Calculated properties

According to r2SCAN+U, a (111)-oriented double perovskite barium manganese tungstate surface [Fm$\bar{3}$m] (outermost layer a half-occupied layer of Mn, subsurface BaO$_{3}$) has a local moment on the manganese atoms nearest the surface of 3.75 μB.
At the r2SCAN level, a (001)-oriented LaCo$_{2}$AsN surface [Cmcm] (outermost layer a half-occupied layer of LaAs, subsurface Co) shows a local moment on the cobalt atoms nearest the surface of 1.69 μB.
According to r2SCAN, a (10$\bar{1}$0)-oriented plutonium(III) chloride surface [P6$_{3}$/m] (outermost layer Cl, subsurface Cl and Pu) has a local moment on the plutonium atoms nearest the surface of 4.77 μB.
At the r2SCAN+rVV10 level, a (100)-oriented C$_{6}$H$_{4}$Cl$_{2}$CuN$_{2}$S surface [P2$_{1}$/m] (outermost layer 2 Cl, subsurface C$_{4}$N$_{2}$H$_{2}$S) shows a local moment on the copper atoms nearest the surface of 0.60 μB.
At the r2SCAN level, the (210) surface of La2IrO5 [I4/m] (ending in LaO over IrO3) shows a local moment on the iridium atoms nearest the surface of 0.28 μB.
According to r2SCAN, a (011)-oriented CuTi(PO$_{4}$)$_{2}$ surface [P2$_{1}$/m] (outermost layer a half-occupied layer of O, subsurface Cu, a half-occupied layer of O and P) has a local moment on the copper atoms nearest the surface of 0.65 μB.
According to r2SCAN, a (001)-oriented BaAg$_{2}$CuV$_{2}$O$_{8}$ surface [P$\bar{1}$] (outermost layer a half-occupied layer of Cu, subsurface O, O, Ag, O, V, O and Ba) has a local moment on the copper atoms nearest the surface of 0.48 μB.
At the r2SCAN+rVV10 level, a (010)-oriented CsScUSe$_{5}$ surface [Cmcm] (outermost layer 2 Se, subsurface Cs) shows a local moment on the uranium atoms nearest the surface of 1.98 μB.
According to r2SCAN, a (101) slab of CeCu₂Ge₂ (cerium copper germanide) [I4/mmm, tetragonal] (terminated by half a layer of Ce, with Cu beneath) has a local moment on the cerium atoms nearest the surface of 1.06 μB.
According to r2SCAN, a (111)-oriented FeCo surface [Fd$\bar{3}$m] (outermost layer Fe, subsurface Co) has a local moment on the iron atoms nearest the surface of 3.12 μB and a local moment on the cobalt atoms nearest the surface of 1.95 μB.
At the r2SCAN+U level, a (10$\bar{1}$2)-oriented 4H-strontium manganese trioxide surface (outermost layer a half-occupied layer of O, subsurface Mn) shows a local moment on the manganese atoms nearest the surface of 2.30 μB.
According to r2SCAN+U, a (010)-oriented CaCoSi$_{2}$O$_{6}$ surface [C2/c] (outermost layer a half-occupied layer of O, subsurface Ca) has a local moment on the cobalt atoms nearest the surface of 2.49 μB.